Calculated properties

Formula & Symmetry & Case & Functional & Remark & Result \\
\hline
tetragonal Sr$_2$RuCoSi$_2$ & P$\bar{4}$m2, tetragonal & - & DFT-HSE06 & - & mean atomic volume 24.2 Å3/atom \\
monoclinic NiC$_4$N$_2$H$_8$O$_4$ & C2/m, monoclinic & - & DFT-HSE06 & - & theoretical widest band gap in the vicinity of the Fermi level 3.497 eV; theoretical highest occupied to lowest unoccupied eigenvalue gap 3.497 eV; largest atomic spin magnetic moment 1.708 Bohr magnetons \\
(100) tetragonal NaAg$_2$AsO$_4$ surface & I$\bar{4}$2m, tetragonal & 9.9 Å thick film & DFT-r2SCAN & - & electron affinity 4.75 eV \\
tetragonal MgAu$_2$Sn & P4/mmm, tetragonal & neutral Mg-on-Sn antisite, 32-atom simulation cell, with respect to the elemental phases & DFT-HSE06 & doubtful: it includes the strain energy of another functional's geometry & formation energy -0.95 eV \\
monoclinic Y$_2$Sc$_2$CdIn$_{11}$ & Cm, monoclinic & pair in the far arrangement & mBEEF & - & electronic DOS in a window of about ±0.4 eV centered on the Fermi energy 0.409 states/eV per atom \\
(101) tetragonal CaV$_2$Ga$_4$ surface & I4/mmm, tetragonal & 12.1 Å thick film & HISS & - & theoretical band gap 0.00 eV \\
rhombohedral CaMnIn$_4$S$_8$ & R3m, rhombohedral & Ti substitutional on In (4-fold site), on 1 of 8 sublattice sites & SevenNet-l3i5 (machine-learned potential) & not the ground state & substitutional energy -1.19 eV \\
orthorhombic PtPd$_2$Al & Fmmm, orthorhombic & neutral Al-on-Pd antisite (12-fold site), supercell size: 32 atoms & OFR2 & - & electronic DOS in a window of about ±0.4 eV centered on the Fermi energy 0.470 states/eV per atom \\
Sc2NiGa & P4/mmm & (110) surface, 6.8 Å film & DFT-HSE06 & doubtful & electronic DOS in a window of about ±0.2 eV centered on the Fermi energy 0.431 states/eV per atom \\
tetragonal La$_2$Ir$_4$Sn$_3$Sb & P$\bar{4}$m2, tetragonal & neutral Sn monovacancy (4-fold site), supercell size: 30 atoms & DFT-r2SCAN & - & average outward relaxation of the first-neighbor shell around the defect -0.034 Å; displacement d$_{max}$ of the most displaced host atom 0.118 Å \\
tetragonal Cd$_4$O$_2$TeSe & I$\bar{4}$, tetragonal & - & revTPSS & doubtful: it includes the strain energy of another functional's geometry & heat of formation -0.64 eV atom⁻¹ \\
tetragonal ScRhCu$_2$ & I4/mmm, tetragonal & - & DFT-HSE06 & doubtful: it includes the strain energy of another functional's geometry & heat of formation -0.54 eV atom⁻¹ \\
orthorhombic ZrCoGa$_2$ & Cmcm, orthorhombic & - & r2SCAN+rVV10 & - & heat of formation -0.54 eV atom⁻¹ \\
cubic Ba$_2$ZrTiO$_6$ & Fm$\bar{3}$m, cubic & - & DFT-PBEsol & - & mean atomic volume 13.5 Å3/atom \\
(110) monoclinic Sr$_2$In$_3$Bi$_2$ surface & C2/m, monoclinic & 14.2 Å thick film & DFT-HSE06 & - & vacuum work function 3.23 eV \\
cubic Cu$_3$AsS$_4$ & P$\bar{4}$3m, cubic & Nb substitutional on Cu, on 1 of 12 sublattice sites & DFT-PBEsol & doubtful: the average over energy may be far from the value at the Fermi level itself, and can even change the other way & electronic DOS in a window of about ±0.4 eV centered on the Fermi energy 0.322 states/eV per atom \\